DFT results

We ran r²SCAN on the neutral mercury vacancy in ordered Mg$_{0.5}$Hg$_{0.25}$Cd$_{0.25}$S in I$\bar{4}$2m (Hg-rich growth conditions) and found that its formation enthalpy is 3.45 eV. When a neutral O vacancy in Hf3ZrO8 in P-1 (site 2i at 0.05 0.48 0.62, O-rich) is calculated with r²SCAN, the formation enthalpy is 6.68 eV. When the neutral niobium vacancy in eta-Fe$_3$Nb$_3$N (Nb-rich growth conditions) is calculated with r²SCAN, the formation enthalpy is 3.26 eV. We ran r²SCAN on the neutral chromium vacancy in Cr$_3$B$_4$ in Immm (lattice site 2a (0 0 0), μ_Cr at the Cr-rich limit) and found that its formation enthalpy is 2.09 eV. When the neutral oxygen vacancy in B-Nb$_2$O$_5$ in C2/c (Wyckoff position 8f (0.11, 0.45, 0.97), in the O-rich limit) is calculated with r²SCAN, the formation enthalpy is 5.30 eV. When a neutral W vacancy in Na6WP4 in P63mc (W-rich) is calculated with r²SCAN (remark: ends as P on W's site beside a vacancy of P), the formation enthalpy is 2.19 eV. We ran r²SCAN on the neutral silicon vacancy in ordered ZnGe$_{0.5}$Si$_{0.5}$P$_2$ in I$\bar{4}$ (Si-rich growth conditions) (remark: ends as P on Si's site beside a vacancy of P) and found that its formation enthalpy is 2.61 eV. When the neutral tin vacancy in Sn$_3$AuBa in I4mm (4b site (0, 0.5, 0.25), under Sn-rich conditions) is calculated with r²SCAN, the formation enthalpy is 0.75 eV.